NiSe2, Br substituting for Se in a sheet, x_Br = 5.56% | HSEsol | ionization potential: 5.43 eV